Calculated properties

According to r²SCAN ΔSCF on r²SCAN+rVV10 geometries, a surface Al atom (bonded to 3 Al, and to O, C and W of the adsorbate; 0.9 Å above the adsorbate-free surface's top heavy atom) beside reacted W(CO)6 (split into C6O5W (on Al) and O (on Al)) on bare Al(111) surface (at a coverage of 0.91/nm²) (remark: its lab check passed, but had no case like this; other products may be lower) has a BE(Al 2p3/2) relative to the Fermi edge with single-line experimental calibration of 72.96 eV, an Al 2p3/2 core-level shift with respect to the substrate line of 0.31 eV, an initial-state term of ΔE_B(Al 2p3/2) relative to the substrate line of -0.05 eV and a ΔBE_final(Al 2p3/2) vs. substrate peak of 0.36 eV.
According to DFT (PBEsol), polar o-ZrO2 co-doped on the cation sublattice with Ca (6.25%) and Mo (6.25%) (zero stress, single Zr28Ca2Mo2O64 SQS, single domain, axis 1 ∥ long axis, axis 3 ∥ P (fluorite reference)) (remark: not checked against measurements) has an elastic constant C44 of 74 GPa, an elastic constant C55 of 72 GPa and an elastic constant C66 of 106 GPa.
According to optB88-vdW//rev-vdW-DF2, the step in which adsorbed MoO2Cl2 and adsorbed SiCl3 react to give adsorbed MoO2Cl and adsorbed SiCl4 on Si-terminated Mo5Si3(110) (remark: the same calculation in rev-vdW-DF2 missed its lab check) has an energy barrier measured from the isolated adsorbed reactants of 1.04 eV.
According to DFT (LDA), a CuInP2S6-type CuGaP2Se6 monolayer (relaxed from a polar start, dipole pointing up) (remark: not checked against measurements; another form is lower than the polar one) has an energy of the valence band top measured from the vacuum level above of -5.488 eV and a CBM energy referenced to the top-surface vacuum level of -4.581 eV.
At the DFT (r2SCAN) level, one extra Ir atom in porous carbon-doped silicon oxide (SiCOH) with two methyl groups for each three Si (charge state +2, averaged over the lowest-energy site in each cell) (remark: the glass is a bond-switching model) shows an Ir Bader charge of 0.59 e and a total spin moment of the cell of 1 μ_B.
At the detailed balance with unit sticking on optB88-vdW//rev-vdW-DF2 level, CH2CCH2 adsorbed on the (100) facet of NiAl with Al as the terminating layer (remark: the same calculation in rev-vdW-DF2 missed its lab check on binding energies) shows a log₁₀ of the desorption rate coefficient in s⁻¹ at 200 °C of -12.1, a log₁₀ of the desorption rate coefficient in s⁻¹ at 300 °C of -6.9 and a log₁₀ of the desorption rate coefficient in s⁻¹ at 400 °C of -3.3.
At the DD-r²SCAN level, Ca on the Ga site adjacent to Cd on the Ga site in wurtzite gallium nitride (overall spin moment 1 μB when the defect charge is +1, 0 μB when it is 0) (remark: the spin is unsure; may be a broken-symmetry spin state) shows a transition level ε(+1/0) measured from the VBM of 0.26 eV and a transition level ε(+1/0) measured down from the CBM of 3.43 eV.
At the TASK level, interstitial H near the interface of amorphous Al2O3 on amorphous Si3N4 (4.0 Å into the amorphous Si3N4 from interface 2, bonded to 1 N at charge +1, bonded to 1 N at charge -1) (remark: one site in one model; shallow levels aren't counted; the H stays a proton, with its electrons on the stack's own atoms) shows an energetically favored charge state with the Fermi level at the top of the valence band of amorphous Si3N4 of 1 e and a charge state of lowest formation energy at the conduction band minimum of amorphous Si3N4 of -1 e.
At the transition-state theory on ωB97M-V//r²SCAN+rVV10 level, the reaction O-H* + O-AlEt2* → (O)2AlEt* + C2H6 (later ligand exchange; following O-H* + AlEt3 → O-AlEt2* + C2H6; the grafted Al is bonded to one O and one OH of the surface) on OH-terminated amorphous Ta2O5 (4.7 OH/nm²) (lateral cell area of 1.27 nm²) (remark: r2SCAN+rVV10 missed its lab check on barriers; one patch of a glass that a learned potential made) shows a lg(k/s⁻¹) at 100 °C of -1.9, a lg(k/s⁻¹) at 200 °C of 1.2, a lg(k/s⁻¹) at 300 °C of 3.2 and a lg(k/s⁻¹) at 400 °C of 4.6.
At the HSE06//r²SCAN+rVV10 level, the reaction H2O(g) → O(surface) + H2(g) on Ge(100)-(2×1), with one Cl on each dimer atom, after adsorbing 0.8 O per nm² (1.28 nm² cell) (remark: r2SCAN+rVV10 missed its lab check on metals; a rebuilt layer, which a real surface needn't reach) shows an average ΔE of reaction over the coverage range from zero to the present coverage of 0.29 eV.
At the rev-vdW-DF2 level, an ordered monolayer of the carboxylic acid C19H38O2 (R-COOH → RCOO* + ½ H2, R = octadecyl) on bare θ-TaN(0001), ending in Ta (remark: this kind of calculation missed its lab check; at one density or more, a carboxylate has bent over, and binds through its carbon too; at one density or more, a packing with broken molecules is lower, so the layer may not last) shows an energetically most favorable coverage on a per-molecule basis (out of 3.84, 4.48 and 5.38) of 3.84 molecules/nm².
At the LAK on r²SCAN geometries level, an O atom (bonded to 2 In and 1 Ga; 2.76 Å from the defect) at interstitial H (charge -1; as H on metal; nearest metals In at 1.9 Å, In at 2.0 Å, Ga at 3.2 Å, Ga at 3.2 Å and In at 3.5 Å) in amorphous oxide of In and Ga in the atomic ratio 1:2 (remark: such values missed their lab check; a learned potential made the glass; usually not the lowest form at this charge; includes a lasting rearrangement of the glass) shows a ¹⁷O C_Q of 4.49 MHz.
According to transition-state theory with Eckart tunneling on CCSD(T)//ωB97X-D3(BJ), the gas-phase formation of SiH4 and BH2F from SiH3F and BH3 via ligand exchange (remark: not checked against measurements) has a decadic logarithm of the reaction rate constant in cm³ per molecule per second at 100 °C in the high-pressure limit of -21.1, a decadic logarithm of the reaction rate constant in cm³ per molecule per second at 200 °C in the high-pressure limit of -19.3, a decadic logarithm of the reaction rate constant in cm³ per molecule per second at 300 °C in the high-pressure limit of -18.1 and a decadic logarithm of the reaction rate constant in cm³ per molecule per second at 400 °C in the high-pressure limit of -17.3.
At the r²SCAN+rVV10 level, the 4-cation-layer CeO2(100) slab (fluorite, Fm-3m) in vacuum (no adsorbates) (remark: not checked against measurements) shows an eff. coordination no., cation layer 1 from the surface, avg. of both faces of 5.2 and an eff. coordination no., cation layer 2 from the surface, avg. of both faces of 7.3.
At the PBEsol ΔSCF on r²SCAN+rVV10 geometries level, an O atom (bonded to H and C, and to Ir of the surface) of intact adsorbed tBuOH on bare Ir(111) surface (at a coverage of 0.98/nm²) (remark: not checked against measurements) shows a core-level O 1s binding-energy shift (relative to O bonded to H and C in gaseous tBuOH, after adding the adsorbate-free surface's work function) of -0.29 eV.
According to HSE06 on r²SCAN geometries, an O atom (bonded to 1 Ga and 3 Zn; 2.66 Å from the defect) at an O vacancy holding two H (charge 0; as two H on metals; the missing O was bonded to 1 Ga and 3 Zn; nearest metals Ga at 1.6 Å, Zn at 2.1 Å, Zn at 2.2 Å, Zn at 3.0 Å and Zn at 3.5 Å) in amorphous oxide of Ga and Zn in the atomic ratio 1:5 (remark: such values missed their lab check; a learned potential made the glass; includes a lasting rearrangement of the glass) has a ¹⁷O C_Q of -2.62 MHz.
According to HISS, substitutional germanium (Ge_Al) near the interface in an amorphous Al2O3-on-InGaZnO4 stack, both layers amorphous (0.5 Å into the amorphous Al2O3 from interface 2, at a site bonded to 4 O, Fermi level at the VBM of amorphous InGaZnO4, against Ge and fcc Al) (remark: one site in one model; a hybrid's energy for a metal is a doubtful reference; not checked against measurements) has a defect formation energy E_f for q = +1 of 0.99 eV.
According to r²SCAN+rVV10, the reaction SiH3(g) + H* → SiH4(g) (abstraction by a radical) at a surface C atom on H-terminated diamond(001)-(2×1) (lateral cell area of 1.01 nm²) has a ZPE contribution to the surface reaction barrier E_a, referenced to the adsorbed reactant of -0.15 eV, a zero-point vibrational energy (ZPVE) correction to the TS energy, relative to the separated reactants of -0.12 eV, a ΔZPE_ads before reaction of 0.03 eV and a ZPE(separated products) − ZPE(separated reactants) of -0.07 eV.
According to DD-RSH-CAM, Ba on the Si site in β-silicon nitride has a d_min(Ba–N), q = +1 of 2.43 angstrom, a Δr(Ba) from the lattice site, q = +1 of 2.38 angstrom, a d_min(Ba–N), q = 0 of 2.43 angstrom and a Δr(Ba) from the lattice site, q = 0 of 2.33 angstrom.
At the LAK on r²SCAN geometries level, an O atom (bonded to 3 In and 1 Zn at 2.10 to 2.27 Å) in amorphous In-Zn oxide (In:Zn = 2:1) (defect-free, quenched sample 5) (remark: such values missed their lab check; a learned potential made the glass) shows a ¹⁷O C_Q of 2.48 MHz.
According to DFT (r2SCAN), W at the Σ11 (332)[1-10] symmetric tilt grain boundary in fcc Cu (most stable site, one solute atom per 1.20 nm²) has a shortest W-Cu distance from the solute of 2.54 angstrom, a Bader charge on the W solute atom of 0.59 e, a magnetic moment of the W solute (Hirshfeld) of 0.00 μ_B and a Voronoi volume of the W solute of 13.3 Å3.
According to hybrid DFT (HSE06), Cl on O's site in amorphous In-Ga-Zn oxide (In:Ga:Zn = 2:1:1) (remark: a learned potential made the glass; not checked against measurements; a lower hop is often missed; one hop doesn't show how mobile it is) has a σ_site of the lowest single-jump barrier for Cl migration, charge +1 of 0.68 eV.
At the rev-vdW-DF2 level, the reaction Ni(tmeda)Cl2(g) + HCOOH(g) → Ni(s) + tmeda(g) + CO2(g) + 2 HCl(g) (tmeda: tetramethylethylenediamine) (remark: this method missed its lab check, putting depositions too far uphill) shows a ΔE_el for the reaction of 0.66 eV, a reaction Gibbs energy at 200 °C with all gaseous species at partial pressures of 1 bar of -1.04 eV, a reaction Gibbs energy at 300 °C with all gaseous species at partial pressures of 1 bar of -1.34 eV and a reaction Gibbs energy at 400 °C with all gaseous species at partial pressures of 1 bar of -1.63 eV.
According to PBEsol on r²SCAN+rVV10 geometries, a slab model of the orthorhombic Pca21 ZrO2 (011) surface (free-standing, 8 cation layers) (c as the polar axis, 1 surface oxygen exchanged one-for-one for NH on each side per 38 Å² cell) (remark: not checked against measurements; includes the effect of the field from its faces' net charge; it may have no barrier to the lower form; only metastable) has a surface excess energy per unit area, averaged over the top and bottom surfaces and referenced to the crystal and free NH3 and H2O at 0 K of 1.997 J/m2 and an E_form referenced to monoclinic P21/c bulk and free molecular NH3 and H2O at 0 K of 641.7 meV per cation.